- Ir2RhAl3 (P4/mmm), neutral Ir vacancy, 24-atom cell: r2SCAN+SOC density of states within about 0.4 eV of the Fermi level 0.255 states/eV per atom
- CaPtSiGe2 (I4mm): HSE06 density of states within about 0.4 eV of the Fermi level 0.259 states/eV per atom
- Ta2Sn2S7Se (P3m1, No. 156), Sb at the S position (Sb_S) (site 1 of 7), site fraction 1/28: optPBE-vdW density of states within about 0.4 eV of the Fermi level 0.373 states/eV per atom
- V2MnOs (P4/mmm, No. 123): PBEsol density of states within about 0.4 eV of the Fermi level 0.982 states/eV per atom